Simulation summary

r2SCAN+rVV10 shifted to the HSE06 gap run on BaCu2GeSe4 in P3121, no. 152 finished: refractive index at 589 nm (E ⊥ c) = 3.27, refractive index for 589 nm light polarised parallel to the c-axis = 3.28
r2SCAN shifted to the HSE06 gap+SOC run on Sc2Te3 (scandium(III) telluride) in P21/m, no. 11 finished: n(589 nm, E ⊥ ab) = 3.73, refractive index n_b at 589 nm = 3.89, index of refraction along a at a wavelength of 589 nm = 3.84
r2SCAN+U shifted to the HSE06 gap run on CsCoHP3O10 in C2, no. 5 finished: refractive index at 589 nm nearly normal to the ab plane = 1.62, refractive index n_b at 589 nm = 1.71, refractive index at 589 nm in a direction 8° from the a axis = 1.75
r2SCAN+U shifted to the HSE06 gap run on Ni(VO)2(PO4)2 in P21/c, no. 14 finished: refractive index at 589 nm in a direction 13° from the a axis = 1.87, refractive index n_b at 589 nm = 1.87, n at 589 nm along the indicatrix axis 17° from the crystallographic c axis = 2.11
r2SCAN shifted to the HSE06 gap run on Sr2CuAgP2 in P-6m2, no. 187 finished: refractive index at 589 nm (E ⊥ c) = 4.16, refractive index for 589 nm light polarised parallel to the c-axis = 3.39
r2SCAN shifted to the HSE06 gap+SOC run on LuSbI6 in C2, no. 5 finished: n(589 nm, E ⊥ ab) = 2.61, refractive index n_b at 589 nm = 2.74, index of refraction along a at a wavelength of 589 nm = 2.74
r2SCAN shifted to the HSE06 gap run on InZr3F15 in R-3c, no. 167 finished: refractive index at 589 nm (E ⊥ c) = 1.58, refractive index for 589 nm light polarised parallel to the c-axis = 1.59
r2SCAN+rVV10 shifted to the HSE06 gap run on K2Ce2VS6 in C2/m, no. 12 finished: n(589 nm, E ⊥ ab) = 2.47, refractive index n_b at 589 nm = 3.06, index of refraction along a at a wavelength of 589 nm = 3.19